Simulation summary

Calculations on tetragonal Ba1 Ca1 Sn1 [No. 129] with hybrid DFT (HSE06) yield a computed direct gap E_g^dir of 0.65 eV, a computed band gap with SOC of 0.50 eV and a computed direct band gap with SOC of 0.52 eV. With r2SCAN+U, we obtain for trigonal Ac1 Fe1 O6 Sb1 [No. 163] a computed direct gap E_g^dir of 0.40 eV and a computed band gap with SOC of 0.31 eV. Calculations on triclinic C10H12Nd2O14 [No. 2] with hybrid DFT (HSE06) (remark: 4f levels left out) yield a computed direct gap E_g^dir of 5.48 eV. With hybrid DFT (HSE06), we obtain for zinc-blende MnTe a computed direct gap E_g^dir of 2.79 eV and a computed band gap with SOC of 2.64 eV. As measured, MnTe (zincblende, F-43m) has a band gap of 3.2 eV (film, metastable, MBE-grown) and a band gap of 3.2 eV (film, s-p bandgap, MBE epilayer, optical reflectance). With hybrid DFT (HSE06), we obtain for cubic Ce1 Np1 O6 Rb2 [No. 225] a computed direct gap E_g^dir of 3.49 eV. With hybrid DFT (HSE06), we obtain for monoclinic Nb1 O12 Rb2 U3 [No. 12] a computed direct gap E_g^dir of 2.84 eV. With hybrid DFT (HSE06), we obtain for genthelvite (Zn4Be3Si3O12S) a computed direct gap E_g^dir of 5.91 eV and a computed band gap with SOC of 5.84 eV. Calculations on tetragonal Mn1 Pb4 S5 [No. 79] with hybrid DFT (HSE06) yield a computed direct gap E_g^dir of 1.62 eV and a computed band gap with SOC of 1.08 eV. Calculations on orthorhombic Mn1 O5 Se2 [No. 60] with hybrid DFT (HSE06) yield a computed direct gap E_g^dir of 3.72 eV. Calculations on Ca2TiO4 [Pnma] with hybrid DFT (HSE06) yield a computed direct gap E_g^dir of 6.00 eV and a computed band gap with SOC of 5.83 eV. With hybrid DFT (HSE06), we obtain for Fr2NaInBr6 [Fm-3m] a computed direct gap E_g^dir of 3.08 eV, a computed band gap with SOC of 2.96 eV and a computed direct band gap with SOC of 2.96 eV. Calculations on monoclinic Ba1 F5 La1 [No. 15] with hybrid DFT (HSE06) yield a computed direct gap E_g^dir of 9.32 eV and a computed band gap with SOC of 9.21 eV.